Calculated properties

Q: What does r²SCAN give for BaSrMgAs2 [Cmc21]?
A: The lattice parameter along the a axis is 4.543 Å, the unit-cell edge length b is 17.57 Å, the c lattice constant is 7.666 Å, the ρ is 4.333 g/cm3, the mean NN distance is 2.899 Å and the minimum first-shell coordination distance d<sub>min</sub> of Sr is 3.069 Å.